Calculated properties

| formula | case | method | result |
|---|---|---|---|
| gaseous Co(NH2)(iPr-amd) | name: amido(N,N'-diisopropylacetamidinato)cobalt | ωB97X-D3(BJ) | Hirshfeld charge on Co 0.37 e; stockholder (Hirshfeld) charge on the amido ligand -0.24 e; Hirshfeld charge on the N,N'-di(propan-2-yl)ethanimidamidato ligand -0.13 e; Hirshfeld N_α − N_β for the Co atom 2.65; Hirshfeld spin density on the amido ligand 0.18; Hirshfeld spin population on the N,N'-diisopropylacetamidinato ligand 0.17 |
| gaseous CoCp(py) | name: (cyclopentadienyl)(pyridine)cobalt | ωB97X-D3(BJ) | Hirshfeld charge on Co 0.06 e; Cp ligand charge (Hirshfeld) -0.30 e; Hirshfeld charge on the coordinated pyridine 0.24 e; Hirshfeld N_α − N_β for the Co atom 1.85; Hirshfeld α − β electron population of the cyclopentadienyl ligand 0.10; Hirshfeld spin density on the pyridine ligand 0.04 |
| gaseous CoCp(CO)(OH2)⁻ | doublet, in loosely held pieces, anion of: aqua(carbonyl)(cyclopentadienyl)cobalt | ωB97X-D3(BJ) | Hirshfeld charge on Co -0.05 e; Hirshfeld N_α − N_β for the Co atom 1.32 |
| gaseous Co(CF3)(CO)4 | name: tetracarbonyl(trifluoromethyl)cobalt | ωB97X-D3(BJ) | Hirshfeld charge on Co -0.05 e; net charge on the trifluoromethyl ligand from Hirshfeld population analysis -0.19 e; minimum Hirshfeld fragment charge of one carbonyl ligand 0.05 e; highest q_Hirshfeld among the carbonyl ligands 0.08 e |
| gaseous Co(NH2)(cod)⁺ | quartet, cation of: amido(1,5-cyclooctadiene)cobalt | ωB97X-D3(BJ) | Hirshfeld charge on Co 0.43 e; stockholder (Hirshfeld) charge on the amido ligand -0.06 e; q_Hirsh(1,5-COD) 0.63 e; Hirshfeld N_α − N_β for the Co atom 2.52; Hirshfeld spin density on the amido ligand 0.38; Hirshfeld spin population on the 1,5-cyclooctadiene ligand 0.11 |